DFT results

* reaction Mo(N(CH3)2)3* → Mo(N(CH3)2)2* + N(CH3)2* on Mo(111): harmonic transition-state theory on r2SCAN+rVV10//rev-vdW-DF2 (remark: the same calculation in rev-vdW-DF2 missed its lab check on barriers) base-10 logarithm of the forward reaction rate constant in s⁻¹ at 200 °C 12.0, base-10 logarithm of the forward reaction rate constant in s⁻¹ at 300 °C 12.1, base-10 logarithm of the forward reaction rate constant in s⁻¹ at 400 °C 12.3, log₁₀(k_−1/s⁻¹), reverse step, per site with θ = 1 for each reacting adsorbate, T = 300 °C 5.3